Calculated properties

gaseous LuS⁻, singlet, anion of: lutetium monosulfide by ωB97X-D3(BJ) => net Hirshfeld charge on the Lu atom -0.20 e, net Hirshfeld charge on the S atom -0.80 e
gaseous LuMe2⁻, singlet, anion of: dimethyllutetium by ωB97X-D3(BJ) => net Hirshfeld charge on the Lu atom -0.10 e, net charge on each methyl ligand from Hirshfeld population analysis -0.45 e
gaseous LuF2⁺, singlet, cation of: lutetium difluoride by ωB97X-D3(BJ) => net Hirshfeld charge on the Lu atom 1.55 e, q_Hirshfeld per F atom -0.28 e
gaseous LuCl3⁻, doublet, anion of: lutetium trichloride by ωB97X-D3(BJ) => net Hirshfeld charge on the Lu atom 0.17 e, q_Hirshfeld per Cl atom -0.39 e, Hirshfeld spin on Lu 0.92, Hirshfeld spin on each Cl 0.03
gaseous LuCl⁺, doublet, cation of: lutetium monochloride by ωB97X-D3(BJ) => net Hirshfeld charge on the Lu atom 1.14 e, net Hirshfeld charge on the Cl atom -0.14 e, Hirshfeld spin on Lu 0.97, Hirshfeld spin on Cl 0.03
gaseous LuI3⁻, doublet, anion of: lutetium triiodide by ωB97X-D3(BJ) => net Hirshfeld charge on the Lu atom 0.10 e, q_Hirshfeld per I atom -0.37 e, Hirshfeld spin on Lu 0.88, Hirshfeld spin on each I 0.04
gaseous LuI2⁻, singlet, anion of: lutetium diiodide by ωB97X-D3(BJ) => net Hirshfeld charge on the Lu atom -0.12 e, q_Hirshfeld per I atom -0.44 e
gaseous LuOF⁺, doublet, cation of: fluorooxolutetium by ωB97X-D3(BJ) => net Hirshfeld charge on the Lu atom 1.50 e, net Hirshfeld charge on the O atom -0.23 e, net Hirshfeld charge on the F atom -0.27 e, Hirshfeld spin on Lu 0.06, Hirshfeld spin on O 0.93, Hirshfeld spin on F 0.01